Calculated properties

Q: What does r2SCAN+rVV10 give for BaN [#12]?
A: The states at the Fermi level is 0.68 per eV per atom.

Task: estimate the DFT (r2SCAN) result for CsK2CdH5 [I4/mcm].
Answer: hole mass (in the ab plane) 3.3 m_e and hole mass (along c) 0.62 m_e